formula; system; method; remark; result
RuCp2 adsorbed on bare β-Si3N4(0001); coverage 0.67 per nm², intact; RPA@PBEsol//r2SCAN+rVV10; "not checked against measurements; partly dissociated, with a bond stretched by over 18%; the surface is metastable, as it has a lower form"; E_ads (negative for stable adsorption) -2.25 eV
N2O adsorbed on Ru(0001), with a quarter layer of O in hcp hollows (2×2); coverage 0.99 per nm², intact; vdW-DF2; "not checked against measurements; at best metastable, as a reacted form is lower in r2SCAN+rVV10"; E_ads (negative for stable adsorption) -0.49 eV
H2O precursor or reactant on a fluorinated monoclinic HfO2(-111) surface with 18.3 fluorine atoms per nm²; undissociated, 0.76 molecules/nm²; r2SCAN+rVV10; "not checked against measurements; the surface is metastable, as it has a lower form; a bond of the surface opens"; E_ads (negative for stable adsorption) -1.18 eV
MoCl5 adsorbed on bare monoclinic WO3(001); coverage 0.92 per nm², intact; HSE06-D3//r2SCAN+rVV10; not checked against measurements; E_ads (negative for stable adsorption) -1.39 eV
HCl on Rh(111); -; rev-vdW-DF2; this method missed its lab check; adsorption energy (negative values indicate binding) -0.33 eV
CNMe adsorbed on α-cristobalite SiO2(101) with 4.9 single silanols per nm²; undissociated, 0.61 molecules/nm²; RPBE-D3//r2SCAN+rVV10; the same calculation in r2SCAN+rVV10 missed its lab check; E_ads (negative for stable adsorption) -0.60 eV
3-hexyne adsorbed on bare W(110); undissociated, 0.88 molecules/nm²; rev-vdW-DF2; the same calculation in r2SCAN+rVV10 missed its lab check; E_ads (negative for stable adsorption) -4.52 eV
adsorbed WCl5 on Si-terminated tetragonal WSi2(112); -; RPBE//rev-vdW-DF2; the same calculation in rev-vdW-DF2 missed its lab check; "adsorption energy (negative values indicate binding) -1.32 eV; formation energy (reference species: W(s), HCl(g), H2(g)) -1.85 eV"
CH3C(CH2)OH adsorbed on the Ni/Si-terminated NiSi(111) surface; -; rev-vdW-DF2; this method missed its lab check; "adsorption energy (negative values indicate binding) -1.75 eV; ΔE_form with CH4, H2O and H2 gases as the energy reference 1.59 eV"
BF3 adsorbed on amorphous Al2O3 with 7.2 OH per nm²; coverage 0.90 per nm², intact; RPBE-D3//r2SCAN+rVV10; "not checked against measurements; one small patch, and a learned potential made the glass; the surface is metastable, as it has a lower form; a bond of the surface opens"; E_ads (negative for stable adsorption) -1.30 eV
SiH3 on the bare RuAl(110) surface; undissociated, 1.00 molecules/nm²; r2SCAN+rVV10; "this method missed its lab check; partly dissociated, with a bond stretched by over 18%; at best metastable, as a reacted form is lower in r2SCAN+rVV10"; E_ads (negative for stable adsorption) -3.08 eV
Ir(acac)3 adsorbed on Al/Ir-terminated IrAl(110); acac: acetylacetonate; r2SCAN+rVV10//rev-vdW-DF2; the same calculation in rev-vdW-DF2 missed its lab check; "adsorption energy (negative values indicate binding) -1.56 eV; formation energy referenced to solid Ir and gas-phase CH4, H2O and H2 17.76 eV"
adsorbed XeF2 on Si(111):H with every surface Si site bearing one H; undissociated, 0.87 molecules/nm²; ωB97M-V//r2SCAN+rVV10; "not checked against measurements; at best metastable, as a reacted form is lower in r2SCAN+rVV10"; E_ads (negative for stable adsorption) -0.23 eV
SiCl3N(C(CH3)(NCH3))(CH3) adsorbate on Si-terminated CoSi2(111); -; r2SCAN+rVV10//rev-vdW-DF2; "the same calculation in rev-vdW-DF2 missed its lab check; a lower, chelated state may have been missed"; "adsorption energy (negative values indicate binding) -0.84 eV; formation energy with respect to gaseous CH4, NH3, SiH4, HCl and H2 1.09 eV"
NH3 adsorbed on CH2CHCH2-precovered Mo(110) with 1.8 CH2CHCH2 per nm²; slab area 1.12 × 10⁻¹⁴ cm² per cell; RPBE//rev-vdW-DF2; the same calculation in rev-vdW-DF2 missed its lab check on clean surfaces; "adsorption energy (negative values indicate binding) -0.46 eV; weakening of adsorption relative to the clean surface (positive if weaker) 0.21 eV"
SiF2 surface species on a TaSi2(10-12) slab with silicon termination; -; RPBE//rev-vdW-DF2; the same calculation in rev-vdW-DF2 missed its lab check; "adsorption energy (negative values indicate binding) -1.31 eV; ΔE_form with HF, SiH4 and H2 gases as the energy reference -2.20 eV"
NH3 on the bare Ge(111) (2×2) adatom–rest-atom surface; undissociated, 0.60 molecules/nm²; r2SCAN+rVV10; "this method missed its lab check; a bond of the surface opens"; E_ads (negative for stable adsorption) -0.64 eV
tBuCOOH adsorbed on Si0.5Ge0.5(100)-(2×1), with one H on each dimer atom; undissociated, 0.82 molecules/nm²; RPBE-D3//r2SCAN+rVV10; "not checked against measurements; one random arrangement of the alloy; at best metastable, as a reacted form is lower in r2SCAN+rVV10"; E_ads (negative for stable adsorption) -0.33 eV
CF2 adsorbed on θ-TaN(0001), with a full layer of NH in the places of the next N; coverage 1.12 per nm², intact; vdW-DF2; "not checked against measurements; an idealized termination; at best metastable, as a reacted form is lower in r2SCAN+rVV10; a bond of the surface opens"; E_ads (negative for stable adsorption) -1.24 eV
(3-aminopropyl)triethoxysilane adsorbed on 4H-SiC(0001), with one OH on each top Si atom; undissociated, 0.56 molecules/nm²; RPBE-D3//r2SCAN+rVV10; "not checked against measurements; an idealized termination"; E_ads (negative for stable adsorption) -1.06 eV
EtOH adsorbed on bare Cu2O(111); undissociated, 0.81 molecules/nm²; HSE06-D3//r2SCAN+rVV10; -; E_ads (negative for stable adsorption) -1.39 eV
Si2Cl6 adsorbed at the fluorinated (10-10) face of wurtzite ZnO, 11.9 F per square nanometre; undissociated, 0.75 molecules/nm²; RPBE-D3//r2SCAN+rVV10; "not checked against measurements; the surface is metastable, as it has a lower form; at best metastable, as a reacted form is lower in r2SCAN+rVV10"; E_ads (negative for stable adsorption) -0.49 eV
HCHO adsorbed on Si-terminated PtSi(011) (axes b < a < c); -; optB88-vdW//rev-vdW-DF2; the same calculation in rev-vdW-DF2 missed its lab check; "adsorption energy (negative values indicate binding) -2.01 eV; ΔE_form with CH4, H2O and H2 gases as the energy reference 0.25 eV"
adsorbed SiBr3I on Si-terminated tetragonal MoSi2(112); -; optB88-vdW//rev-vdW-DF2; "the same calculation in rev-vdW-DF2 missed its lab check; an adsorbate has partly split"; "adsorption energy (negative values indicate binding) -1.16 eV; formation energy w.r.t. HBr(g) + SiH4(g) + HI(g) + H2(g) -4.16 eV"
atomic F adsorbed on bare zinc-blende ZnS(110); adsorbate density 0.82 nm^-2; rev-vdW-DF2//r2SCAN+rVV10; "the same calculation in r2SCAN+rVV10 missed its lab check; a bond of the surface opens"; "E_ads (negative for stable adsorption) -2.96 eV; binding energy relative to ½ F2 (negative = more stable than ½ F2) -1.79 eV"
MoOCl4 surface species on a Mo5Si3(110) slab with silicon termination; -; r2SCAN+rVV10//rev-vdW-DF2; the same calculation in rev-vdW-DF2 missed its lab check; "adsorption energy (negative values indicate binding) -3.83 eV; formation energy referenced to solid Mo and gas-phase HCl, H2O and H2 -4.52 eV"
SiMe4 adsorbed on Ir(111), with a quarter layer of O in fcc hollows (2×2); coverage 0.98 per nm², intact; r2SCAN+rVV10; not checked against measurements; E_ads (negative for stable adsorption) -0.76 eV
TiF4 on the Si-terminated C49-TiSi2(021) surface (a < c < b); -; RPBE//rev-vdW-DF2; the same calculation in rev-vdW-DF2 missed its lab check; "adsorption energy (negative values indicate binding) 0.17 eV; formation energy (reference species: Ti(s), HF(g), H2(g)) -5.52 eV"
MoCl5 adsorbate on a hydroxylated monoclinic ZrO2(-111) surface with a bridging OH coverage of 4.5 per nm²; undissociated, 0.75 molecules/nm²; RPBE-D3//r2SCAN+rVV10; "not checked against measurements; a bond of the surface opens"; E_ads (negative for stable adsorption) -2.87 eV
N2 on the TiN(111) surface passivated by 1 ML of oxygen in the next nitrogen lattice sites, a third of it O-H groups and the rest bare O; undissociated, 1.08 molecules/nm²; vdW-DF2; "not checked against measurements; an idealized termination"; E_ads (negative for stable adsorption) -0.19 eV
SiCl2I2 adsorbed on Ru/Si-terminated CsCl-type RuSi(110); -; optB88-vdW//rev-vdW-DF2; "the same calculation in rev-vdW-DF2 missed its lab check; some starts fell apart, so it may be short-lived"; "adsorption energy (negative values indicate binding) -1.09 eV; formation energy w.r.t. HCl(g) + SiH4(g) + HI(g) + H2(g) -4.04 eV"
H2O on GaN(0001), top Ga atoms three-quarters NH2-terminated and one-quarter NH3-terminated; undissociated, 0.95 molecules/nm²; RPA@PBEsol//r2SCAN+rVV10; "not checked against measurements; the slab has an unscreened polarization field"; E_ads (negative for stable adsorption) -0.23 eV